Calculated properties

3C-SiC in F-43m, P<sub>i</sub> | DD-RSH-CAM (remark: a lower state may be missing; this method missed its lab check) | E(+/0) - E<sub>VBM</sub> 1.95 eV | E<sub>CBM</sub> - E(+/0) 0.50 eV
reaction TeOF<sub>4</sub>(g) → TeF<sub>4</sub>(g) + O(g) | r2SCAN-D4//ωB97X-D3(BJ) (remark: not checked against measurements) | bond cleavage energy at 0 K 1.90 eV